First-principles data

formula	symmetry	case	method	ionization energy [eV]
HfZrN₂Cl₂	R3m	2D sheet, 1L	optB88-vdW	6.97